First-principles data

[r²SCAN with HSE06 band edges] trigonal CaIr2P2 [P3_221], substitutional arsenic on the phosphorus site (As_P), in the growth that favours it most: formation energy with Fermi level at valence band top (charge 0) = 0.20 eV
[r²SCAN] tetragonal Sr3GeO5 [P4/ncc]: theoretical least direct gap = 3.67 eV